Simulation summary

Sr<sub>2</sub>Ca<sub>3</sub>Si<sub>4</sub> (P2<sub>1</sub>/c) by r2SCAN => Fermi-level density of states 0.76 per eV per atom
Hg<sub>2</sub>MnTa<sub>2</sub>Se<sub>6</sub> (C2/m) by r2SCAN+rVV10 => centre of gravity of the occupied Se 4p states with respect to the Fermi energy -3.48 eV